Within PBE0-D3(BJ)//ωB97X-D3(BJ), the gas-phase ion-pair formation e⁻ + iPr-fmd → (CH3)2CHNCNCH(CH3)2⁺ + H⁻ + e⁻ (parent molecule: the neutral radical of the N,N'-diisopropylformamidinato ligand) (remark: not checked against measurements) is found to have a 0 K thermochemical limit for the reaction of 9.04 eV.

Within r²SCAN-D4//ωB97X-D3(BJ), the gas-phase dissociative ionization e⁻ + SnCl3(OtBu) → SnCl3 + OtBu⁺ (rearranged) + 2 e⁻ (remark: not checked against measurements) is found to have a 0 K thermochemical limit for the reaction of 8.87 eV.

the gas-phase dissociative ionization e⁻ + BClI2 → BClI + I⁺ + 2 e⁻ was studied in B2GP-PLYP-D3(BJ)//ωB97X-D3(BJ) (remark: not checked against measurements), where its 0 K thermochemical limit for the reaction equals 13.62 eV.

the gas-phase ion-pair formation e⁻ + Al(EtCp)Me2 → Al(EtCp)Me⁺ + CH3⁻ + e⁻ was studied in PBE0-D3(BJ)//ωB97X-D3(BJ) (remark: not checked against measurements), where its 0 K thermochemical limit for the reaction equals 8.14 eV.